First-principles data

| compound | symmetry | case | method | remark | result |
|---|---|---|---|---|---|
| MnPtSe₄ | C2/m | chromium replacing manganese, 1 of 6 replaced | vdW-DF2 | not the ground state; doubtful: the moment doesn't fit the electron count, so bands are partly filled on this k-mesh | total spin moment per cell 17.57 Bohr magnetons; highest spin magnetic moment among all atomic sites 3.065 Bohr magnetons |
| triclinic CaGe₂O₅ | - | sodium replacing germanium (site 1 of 3), 1 of 8 replaced | r2SCAN+D3(BJ)-ATM | - | total spin moment per cell 3 Bohr magnetons; highest spin magnetic moment among all atomic sites 0.753 Bohr magnetons |
| La2BiO5 | C2 | neutral La vacancy (site 3 of 4), 32-atom cell | LDA | - | total spin moment per cell 1 Bohr magnetons; highest spin magnetic moment among all atomic sites 0.511 Bohr magnetons |
| H₆PtRb₂ | Fm-3m | neutral vacant rubidium site, 36-atom simulation cell | mBEEF | - | total spin moment per cell 0.999 Bohr magnetons; highest spin magnetic moment among all atomic sites 0.047 Bohr magnetons |
| W3MoS2Se6 | P-6m2 | neutral Mo interstitial, 36-atom cell | rVV10 | doubtful | total spin moment per cell 0.292 Bohr magnetons; highest spin magnetic moment among all atomic sites 0.076 Bohr magnetons |
| Ba3Hf2O7 | I4/mmm | V substituting for Hf, 1 in 4 | r²SCAN | doubtful | total spin moment per cell 0.999 Bohr magnetons |
| ordered Sr₀.₅Ca₀.₅SO₄ | P-3m1 | chlorine replacing oxygen (1-fold site), 1 of 24 replaced | MS1 | - | total spin moment per cell 1 Bohr magnetons; highest spin magnetic moment among all atomic sites 0.275 Bohr magnetons |
| ordered Sn₁.₅Si₁.₅N₄ | C2 | gallium replacing silicon (site 2 of 2), 1 of 6 replaced | PBEsol+D3 | - | total spin moment per cell 1 Bohr magnetons; highest spin magnetic moment among all atomic sites 0.182 Bohr magnetons |
| SiC | P3m1 | Na substituting for Si (site 3 of 5), 1 in 35 | r²SCAN | - | total spin moment per cell 3 Bohr magnetons; highest spin magnetic moment among all atomic sites 0.394 Bohr magnetons |
| GaO₃Y | C2/c | chlorine replacing oxygen (site 1 of 3), 1 of 24 replaced | PBEsol | - | total spin moment per cell 1 Bohr magnetons; highest spin magnetic moment among all atomic sites 0.068 Bohr magnetons |
| zircon-type O₄VY | - | platinum replacing vanadium, dopant: Pt, 16.7% | r²SCAN | - | total spin moment per cell 1.001 Bohr magnetons; highest spin magnetic moment among all atomic sites 0.452 Bohr magnetons |
| trirutile NiO₆Ta₂ | - | manganese replacing nickel, 1 of 4 replaced | r²SCAN | - | total spin moment per cell 11 Bohr magnetons; highest spin magnetic moment among all atomic sites 4.276 Bohr magnetons |
| Rh2O3(II)-type Al₂O₃ | - | molybdenum replacing aluminum, dopant: Mo, 12.5% | SCAN | - | total spin moment per cell 3 Bohr magnetons |
| CdO₄SiZn | Cm | gold replacing zinc (3-fold site), 1 of 4 replaced | r²SCAN | - | total spin moment per cell 1 Bohr magnetons; highest spin magnetic moment among all atomic sites 0.374 Bohr magnetons |
| AgAlCdTe₃ | Cm | gallium replacing cadmium, 1 of 6 replaced | PBEsol | doubtful | total spin moment per cell 0.308 Bohr magnetons; highest spin magnetic moment among all atomic sites 0.056 Bohr magnetons |
| ordered AgInSe₀.₅Te₁.₅ | C2 | bismuth replacing tellurium (site 1 of 2), 1 of 12 replaced | PBEsol | doubtful: the moment doesn't fit the electron count, so bands are partly filled on this k-mesh | total spin moment per cell 0.894 Bohr magnetons; highest spin magnetic moment among all atomic sites 0.203 Bohr magnetons |